Simulation summary

With r2SCAN, we obtain for the recoil ejection of Ge from the surface of pristine Ge(100) in the p(2×2) asymmetric-dimer structure (kick along the outward normal to the Ge atom, which has 4 Ge-Ge bonds to the surface and lies 1.62 Å below the highest atom, 1.28 nm² cell at 0 K) a mean length of its Ge-Ge bonds to the surface (before the kick) of 2.49 Å.
With r²SCAN+rVV10 with PBEsol's Born charges and ε∞, we obtain for rutile TiO$_{2}$ with 4 Ti replaced by Si in a supercell of 8 formula units (one quasirandom arrangement, zero-stress geometry, space group Cm (No. 8), ideal rutile axis convention a ≤ b, one domain, strain clamped, 0 K) (remark: this method missed its lab check; the cell is polar, so this may be a frozen ferroelectric's response; undoped rutile TiO2 comes out much too soft) a mean static permittivity of 34.1, a static permittivity along a of 36.0, a static permittivity along b of 36.0 and a static permittivity along c of 30.5.
With r2SCAN, we obtain for an added fluorine atom in amorphous Ta$_{4}$N$_{5}$ (in the deepest energy well of each simulation box, averaged over boxes) (remark: a most stable site has a host atom moved to another place, and a lower one may have been missed; a learned potential made the glass) a distance from F to the nearest host atom of 2.13 Å and a coordination number of F of 3.7.
Calculations on Nb(CH$_{3}$)$_{2}$Cl(ads) → Nb(CH$_{3}$)Cl(ads) + CH$_{3}$(ads) on NbSi$_{2}$(10$\bar{1}$2) with Si termination with harmonic transition-state theory on r²SCAN+rVV10//rev-vdW-DF2 (remark: the same calculation in rev-vdW-DF2 missed its lab check on barriers) yield a log10 of the backward rate constant in s⁻¹ (300 °C, per site at unit coverages) of 1.6.
Calculations on the etch step (*Si)SiH(OH)2 → *SiH + Si(OH)2(g) (Si(OH)2 leaving) on (111) surface of silicon with one H atop every top-layer Si atom (A = 1.15 nm² per surface cell) with transition-state theory on RPBE//r²SCAN+rVV10 (remark: r2SCAN+rVV10 missed its lab check on barriers) yield a log10 of the rate constant of crossing the barrier in s⁻¹ (25 °C) of -20.3, a log10 of the rate constant of crossing the barrier in s⁻¹ (250 °C) of -6.0 and a log10 of the rate constant of crossing the barrier in s⁻¹ (600 °C) of 1.6.
With r²SCAN+rVV10, we obtain for one N2 molecule in porous organosilicate glass (SiCOH) with two methyl groups to three Si (modelled as Si27C18O45H54) (at one cell's bottleneck, centred 2.56 Å from the nearest atom of the undisturbed glass, closest contact N to H 2.81 Å) (remark: not checked against measurements; the glass is a bond-switching model; a lower path may be missing; the top is approximate, as no saddle converged) a barrier to permeation (highest point of the easiest path through the glass, relative to the free gas) of -0.12 eV, a barrier to diffusion (highest point of the easiest path through the glass, relative to the lowest site) of 0.12 eV and a zero-point correction to the barrier to permeation of 0.02 eV.
Calculations on 2H-MoSe2 (P63/mmc) with Cl on 6.25% of the Se sites (2.0×10²¹ cm⁻³) (bulk layered crystal, periodic array of neutral dopants, at the undoped r2SCAN+rVV10 lattice) with r²SCAN on r²SCAN+rVV10 geometries (remark: the same calculation in HSE06 missed its lab check) yield a change from spin-orbit coupling in the optical effective mass (undoped host with as many electrons in rigid bands) of 2 %.
With HSE06 on r²SCAN geometries, we obtain for an O atom (of a hydroxyl; neighbours In at 2.07 Å (which has 5 O), In at 2.16 Å (6 O); H at 0.999 Å; 1.0 Å from the defect) at interstitial H (charge +1; as a hydroxyl; nearest metals In at 2.7 Å, In at 2.8 Å, In at 2.9 Å, In at 3.0 Å and In at 3.1 Å) in a-In–Ga–Zn–O with cation ratio In:Ga:Zn = 4:1:1 (remark: such values missed their lab check; a learned potential made the glass; includes a lasting rearrangement of the glass) a quadrupole coupling C_Q of ¹⁷O of -5.01 MHz and a field-gradient asymmetry η of 0.75.
Calculations on an O atom (bonded to 1 In, 2 Ga and 1 Zn; 3.12 Å from the defect) at an O vacancy holding one H (charge -1; as H on metal; the missing O was bonded to 1 In, 1 Ga and 1 Zn; nearest metals Zn at 1.6 Å, Ga at 2.1 Å, In at 2.7 Å, In at 3.6 Å and In at 3.7 Å) in low-density non-crystalline InGaZnO$_{4}$ (mass density 5.24 g/cm³) with LAK on r²SCAN geometries (remark: such values missed their lab check; a learned potential made the glass; metals trap two of the electrons, and in HSE06 such forms are almost never as stable as charge +1; includes a lasting rearrangement of the glass) yield a quadrupole coupling C_Q of ¹⁷O of 2.30 MHz.
Calculations on Ta in place of one Al atom 4.7 Å below the Al-terminated θ-CuAl2(001) surface with BEEF-vdW on rescaled rev-vdW-DF2 geometries (remark: the same calculation in rev-vdW-DF2 missed its lab check on pure metals) yield a substitution energy (Ta taken from solid Ta, Al returned to solid Al) of 0.42 eV.
Calculations on O on N's site next to a vacancy of B in BN in F-43m (in its lowest form at each charge) with HSE06 (remark: it may have changed its form; not checked against measurements) yield a change in formation energy at -2% biaxial strain in the (001) plane in the most favourable orientation (charge -1, Fermi level at the valence band top) of -153 meV.
Calculations on the asymmetric 45.0° grain boundary (4 -4 1)/(-1 -14 10) (Σ99) in fcc Ir with LAK + Landauer transport (remark: the same calculation in r2SCAN missed its lab check) yield a specific resistance of 0.727 fΩ m², a mean electron reflection probability (incident from the (4 -4 1) grain) of 59.0 %, a mean electron reflection probability (incident from the (-1 -14 10) grain) of 59.3 % and a Landauer conductance per area of 0.8130 ×10¹⁵ S/m².